Computed values

Q: What does PBEsol on HSE06 geometries give for the C–vacancy complex (C$_\text{N}$–V$_\text{N}$) in cubic boron nitride (F$\bar{4}$3m) (q = -1, S = 1/2, approximate Cs symmetry)?
A: The spin population summed over all B atoms is 0.83 electrons, the spin population summed over all C atoms is 0.00 electrons and the spin population summed over all N atoms is 0.16 electrons.

Q: What does RPBE on r2SCAN geometries give for vacancy-mediated Y diffusion in hexagonal tantalum diboride (P6/mmm) (occupying the Ta lattice site, associated with a missing Ta atom) (remark: not checked against measurements)?
A: The solute–vacancy binding energy (positive = attractive) is 0.00 eV.

Task: estimate the harmonic transition-state theory on RPBE//rev-vdW-DF2 result for the reaction Ti(CH3)2Cp2* → Ti(CH3)2(Cp)* + (Cp)* on Si-terminated C54-TiSi2(111) precovered with 2.8 (Cp) per nm² (1.82 nm² of surface per periodic cell) (remark: may be too fast, as any rise to the separated fragments isn't counted).
Answer: log10(reaction probability per collision from the gas) at 300 °C, site blocking by the layer ignored -37.0

Q: What does PBEsol on HSE06 geometries give for Nb on C's site in C (Fd-3m) (charge -1, spin 1, about Td symmetry, nucleus: Nb with 12 C at 1.90 to 2.59 Å, part of the defect and with the most spin)?
A: The site spin magnetisation (Voronoi-cell integration) is 1.119 electrons.

Task: estimate the HSE06 on r2SCAN geometries result for an O atom (bonded to 2 Ga and 1 Zn; 2.95 Å from the defect) at interstitial H (charge -1; as H on metal; nearest metals Ga at 1.6 Å, Ga at 2.3 Å, Ga at 2.5 Å, Ga at 2.7 Å and Ga at 3.0 Å) in amorphous 2:3:1 indium-gallium-zinc oxide (remark: such values missed their lab check; a learned potential made the glass; usually not the lowest form at this charge).
Answer: C_Q(¹⁷O) 3.33 MHz

Task: estimate the PBEsol on HSE06 geometries result for substitutional Nb on the Si site (Nb$_\text{Si}$) in zinc-blende SiGe (F$\bar{4}$3m) (an ordered alloy, charge 0, spin 1/2, about D2d symmetry).
Answer: spin population summed over all Ge atoms 0.13 electrons, spin population summed over all Nb atoms 0.78 electrons and spin population summed over all Si atoms 0.10 electrons

Task: estimate the RPBE//r2SCAN+rVV10 result for the reaction Cu* + Cl* + CO(g) → Cu vacancy + CuCl(CO)(g) at a top Cu atom (originally bonded to 3 Cl) on CuCl(110) slab (simulation cell with a 1.60 nm² cross-section parallel to the surface) (remark: not checked against measurements; the whole slab distorted, so it may not be the real surface).
Answer: overall reaction energy per atom removed -0.36 eV

Task: estimate the CCSD(T)//ωB97X-D3(BJ) result for the gas-phase ion-pair formation e⁻ + TaEtCl4 → TaEtCl3⁺ (rearranged) + Cl⁻ + e⁻ (remark: not checked against measurements).
Answer: thermochemical threshold at 0 K 7.01 eV

Q: What does HSE06 on r2SCAN geometries give for a Zn atom (bonded to 4 O; 3.61 Å from the defect) (the lower in coupling of 2 such) at an O vacancy holding two H (charge 0; as two H on metals; the missing O was bonded to 2 Ga and 1 Zn; nearest metals Zn at 1.7 Å, Ga at 2.3 Å, Ga at 2.3 Å, Zn at 3.4 Å and Ga at 3.4 Å) in amorphous Ga-Zn oxide (Ga:Zn = 1:2) (remark: such values missed their lab check; a learned potential made the glass)?
A: The QCC C_Q for Zn-67 is -16.0 MHz.

Task: estimate the ωB97M-V//ωB97X-D3(BJ) result for gas-phase ligand exchange between TiF$_{4}$ and GeH$_{4}$ to form TiHF$_{3}$ and GeH$_{3}$F (remark: not checked against measurements).
Answer: enthalpy of activation at 298 K (singlet pathway, from separated reactants) 137.1 kJ/mol

Q: What does HSE06 (partly with r2SCAN force constants) + T-matrix give for substitutional F on the O site (F$_\text{O}$) in monoclinic hafnium(IV) oxide (P2$_{1}$/c) (threefold-coordinated O site, +1 charge state) (remark: not checked against measurements; the defect's scattering is probably a little low; a charged defect's resonance can depend on the cell's size; the host's anharmonic force constants fit less well than usual)?
A: The lowest resonant phonon-scattering frequency, sharp or broad, from the scattering phase shifts is 6.7 THz.

Task: estimate the RPBE on rescaled r2SCAN geometries result for N migration by the interstitial mechanism in WSi2 (I4/mmm) (remark: not checked against measurements).
Answer: migration energy E$_{m}$ within the (001) plane excluding ZPE 0.86 eV and migration energy E$_{m}$ within the (001) plane including r2SCAN ZPE 0.84 eV

Task: estimate the harmonic transition-state theory on rev-vdW-DF2 result for the dissociation step *CH$_{2}$C(CH$_{2}$)N → *CH$_{2}$CN + *CH$_{2}$ on the (100) facet of HfN terminated by both Hf and N (remark: this method missed its lab check on barriers).
Answer: log10 of the forward rate constant in s⁻¹ at 200 °C -1.0, log10 of the forward rate constant in s⁻¹ at 300 °C 1.6, log10 of the forward rate constant in s⁻¹ at 400 °C 3.4 and log10 of the site-normalized backward rate constant in s⁻¹ at unit coverages, 300 °C 5.2

Q: What does HISS give for interstitial O atom in the vicinity of the a-Hf$_{0.5}$Zr$_{0.5}$O$_{2}$/a-SiO$_{2}$ interface (z = 1.2 Å into a-Hf$_{0.5}$Zr$_{0.5}$O$_{2}$ (z = 0 at interface 1), nearest bonded atoms 3 Zr at q = +1 and 3 Zr at q = -2) (remark: one site in one model; the glass itself may hold the carrier; includes a wider rearrangement of the stack; the defect moves or rebonds away from this site; not converged with the cell's size; the same calculation in HSE06 missed its lab check)?
A: The (+1/0) charge transition level above the a-Hf$_{0.5}$Zr$_{0.5}$O$_{2}$ VBM is 0.56 eV.

Task: estimate the r2SCAN result for a Ga atom (bonded to 4 O; to 5 O without the defect; 2.36 Å from the defect) at interstitial H (charge -1; as a hydroxyl; nearest metals Ga at 2.4 Å, Ga at 2.4 Å, In at 2.8 Å, Ga at 2.9 Å and Ga at 3.0 Å) in amorphous In-Ga-Zn oxide (In:Ga:Zn = 1:2:1) (remark: not checked against measurements; a learned potential made the glass; it may ionize in a larger cell; metals trap two of the electrons, and in HSE06 such forms are almost never as stable as charge +1; includes a lasting rearrangement of the glass; without the cell's charged background, about 0.2 eV higher per unit of positive charge; with the core hole its sign may differ).
Answer: initial-state Ga 1s binding energy relative to the average for gallium in the defect-free film 0.32 eV and Ga 1s binding energy shift in the initial-state approximation, relative to the same atom without the defect 0.37 eV

Q: What does r2SCAN give for Pt at the fcc Cu Σ5 (210)[001] symmetric tilt GB (Cu substitutional site, 1.1 Å off the boundary plane, 1 solute/0.86 nm²) (remark: this method missed its lab check)?
A: The impurity segregation energy with respect to the substitutional position in bulk Cu (negative = attractive) is 0.13 eV.

Task: estimate the harmonic transition-state theory on r2SCAN+rVV10//rev-vdW-DF2 result for the reaction CH3CH2I* → CH2CH2I* + H* on Ru(0001) precovered with 1.9 (Cp) per nm² (1.59 nm² cell) (remark: the same calculation in rev-vdW-DF2 missed its lab check on clean surfaces' barriers; any barrier to entering the layer is left out; the saddle is mainly another motion than the bond's breaking; may be too fast, as any rise to the separated fragments isn't counted; a reactant or product has no intact minimum; further bonds break past the saddle).
Answer: log10(reaction probability per collision from the gas) at 300 °C, site blocking by the layer ignored 0.0

Q: What does B2GP-PLYP-D3(BJ)//ωB97X-D3(BJ) give for the gas-phase dissociative electron attachment e⁻ + CrO2(NMe2)2 → CrO2(NMe2)⁻ + NMe2 (remark: not checked against measurements; the double hybrid and the other functionals disagree)?
A: The thermochemical threshold at 0 K is 2.20 eV.

Q: What does r2SCAN give for an O atom (neighbours Ga at 1.93 Å (which has 4 O), In at 2.10 Å (6 O), In at 2.17 Å (6 O), In at 2.34 Å (7 O)) in amorphous In-Ga oxide (In:Ga = 2:1) (defect-free, quenched sample 4) (remark: not checked against measurements; a learned potential made the glass)?
A: The initial-state O 1s binding energy relative to the average for oxygen in the defect-free film is 0.07 eV.

Q: What does r2SCAN give for an α-In2Se3-type monolayer of Al2Se2Te (Se-Al-Te-Al-Se from the bottom) (in a form with sixfold metals and the middle anion centred (AbCaB), on the polar form's lattice) (remark: not checked against measurements)?
A: The E − E$_{polar}$ is 134.73 meV per 5-atom cell.

Q: What does r2SCAN give for a free-standing 0.48 nm diameter [110] nanowire of Al3Hf (I4/mmm) (D022 structure, 6 atoms per repeat, as Al4Hf2) (remark: partly reconstructed from the ideal cut; magnetic here, unlike the bulk, perhaps spuriously)?
A: The average bond length change upon relaxation from the ideal cut is -1.5 % and the max. NW cross-sectional width (nucleus to nucleus) is 3.6 Å.

Task: estimate the HSE06 on r2SCAN geometries result for an O atom (bonded to 3 Ga at 1.86 to 1.95 Å) in non-crystalline Ga-Zn oxide of metal composition Ga:Zn = 5:1 (undefected host, quenched structure no. 3) (remark: such values missed their lab check; a learned potential made the glass).
Answer: C_Q(¹⁷O) 6.14 MHz

Q: What does rev-vdW-DF2 give for MoO$_{2}$Br$_{2}$ adsorbed on the CH$_{3}$-precovered Si-terminated Mo$_{3}$Si(110) surface (7.4 CH$_{3}$/nm²) (1.35 nm² of surface per periodic cell) (remark: this method missed its lab check on clean surfaces; the surface itself rearranges; the layer rearranges into a higher form than its reference, and a lower one may exist; it may split as it lands; the layer has a lower arrangement that the search missed)?
A: The shift in adsorption energy vs. the clean surface (positive if weaker) is 2.96 eV.

Task: estimate the rev-vdW-DF2 result for the band of the twist of BH2 bonded to two Si (mixed with the wag of H bonded to B and Si; one mode per cell) at the reacting site after the step B2H6(g) → BH3* + BH3(g) (at the two atoms of one dimer (bare Si and bare Si)) on otherwise H-covered Si0.25Ge0.75(001)-2×1 (2.5 nm² cell) (remark: not checked against measurements; the product may have lower forms).
Answer: IR band intensity per simulation cell (electric field along the surface normal) 0.0 km/mol

Task: estimate the B3LYP-D4/C-PCM result for the second transition state for Al–O bond breaking in Al$_{2}$O$_{3}$ wet etching by aqueous HF with H$_{3}$O⁺ (cluster model Al(OH)F(H$_{2}$O)-OAl(OH)$_{2}$(H$_{2}$O)) (3 further explicit waters, etchant at 1 mol/L, its parts already together, a path on which the metal first binds the new group; at this point: Al-O breaks).
Answer: imaginary frequency magnitude 43 1/cm

Task: estimate the DD-PBE0 on HSE06 geometries result for the Ta–O complex (Ta$_\text{Zr}$–O$_\text{i}$) in baddeleyite (zirconium(IV) oxide) (charge 0, spin 1/2, about C1 symmetry, nucleus: Zr with 8 O at 2.05 to 2.39 Å, 2.19 Å from the atom with the most spin) (remark: this charge is never the stable one; the isotropic part lacks core polarization).
Answer: ⁹¹Zr dipolar hyperfine term T (A∥ = a$_{iso}$ + 2T) 0.45 MHz

Task: estimate the HSE06 on r2SCAN geometries result for an O atom (bonded to 1 Ga and 3 Zn at 1.82 to 2.23 Å) in amorphous In-Ga-Zn oxide (In:Ga:Zn = 2:1:3) (defect-free, quenched sample 5) (remark: such values missed their lab check; a learned potential made the glass).
Answer: C_Q(¹⁷O) -2.55 MHz

Q: What does r2SCAN+rVV10 give for rock salt AlN with Si on 8.33% of the cation sites and C on 8.33% of the anion sites (stress-free, one quasi-random Al44Si4C4N44 cell)?
A: The average Bader charge per Al atom is 2.54 e, the average Bader charge per Si atom is 3.08 e, the average Bader charge per N atom is -2.54 e and the average Bader charge per C atom is -3.14 e.

Task: estimate the HSE06 result for interstitial O near the Al$_{2}$O$_{3}$/Ga-terminated GaAs(001) interface (0.5 Å into the GaAs from interface 2, the lower cation-terminated (001) face of GaAs against Al2O3, bonded to 1 As + 1 Ga at charge 0, bonded to 1 Al + 2 Ga at charge -2) (remark: one site in one model; its depth differs with its charge; this method missed its lab check).
Answer: Fermi-contact term A$_{iso}$ for As-75, atom of highest spin density, q = -1 91.9 MHz

Q: What does r2SCAN give for an O vacancy near the interface of amorphous Al2O3 on bixbyite In2O3(001) (0.0 Å into the amorphous Al2O3 from interface 2, at a site bonded to 2 Al + 2 In, Fermi level at the VBM of bixbyite In2O3, against O2 molecules) (remark: one site in one model; includes a wider rearrangement of the stack; not converged with the cell's size; a lower structure may be missing; not checked against measurements)?
A: The formation energy, charge state +2 is 1.03 eV.

Task: estimate the r2SCAN result for a freestanding 1.17 nm thick membrane with (10$\bar{1}$0) surface orientation, made of trigonal Pt$_{2}$Al$_{3}$ (P$\bar{3}$m1) (10-atomic-layer slab with two Al-terminated surfaces) (remark: this method missed its lab check on elements' work functions).
Answer: WF 3.87 eV

Task: estimate the HSE06 result for interstitial In near the interface of amorphous SiO2 on amorphous InGaZnO4 (model 2) (0.6 Å into the amorphous SiO2 from interface 1, bonded to 6 O at charge +3, bonded to 6 O at charge +1) (remark: one site in one model; one charge is only metastable; includes a wider rearrangement of the stack; not converged with the cell's size; this method missed its lab check; includes rebonding).
Answer: optical (vertical) transition level ε$_{opt}$(+2→+3) with respect to the valence band maximum of amorphous InGaZnO$_{4}$ 0.40 eV, lattice relaxation energy following the vertical +2 → +3 transition 2.63 eV and mass-weighted atomic displacement on charge capture or emission, ΔQ (+3/+2) 15.5 amu^½ Å